ωB97M-V with measured sublimation enthalpies gives the reaction Rh(C2H4)2Cp(g) + 5/4 (CH3)3CNH2(g) → Rh(s) + 51/8 C2H4(g) + 5/4 HCN(g) (remark: this method missed its lab check) a reaction enthalpy ΔH at T = 298 K of 4.24 eV.
CCSD(T) with measured sublimation enthalpies gives the reaction Ru(PhEt)(chd)(g) + 4 N2H4(g) → Ru(s) + C6H6(g) + 8 HCN(g) + 10 H2(g) (PhEt: ethylbenzene, chd: 1,3-cyclohexadiene) a reaction enthalpy ΔH at T = 298 K of 5.77 eV.
ωB97M(2) with measured sublimation enthalpies predicts that the reaction MoO2(acac)2(g) → Mo(s) + 2 C2H2(g) + 6 CO(g) + 5 H2(g) (acac: acetylacetonate) (remark: the same calculation in ωB97M-V missed its lab check) has a reaction enthalpy ΔH at T = 298 K of 11.14 eV.
ωB97M-V with measured sublimation enthalpies gives the reaction Ir(EtCp)(chd)(g) + 9/2 H2(g) → Ir(s) + 13/2 C2H4(g) (chd: 1,3-cyclohexadiene) (remark: this method missed its lab check) a reaction enthalpy ΔH at T = 298 K of 1.41 eV.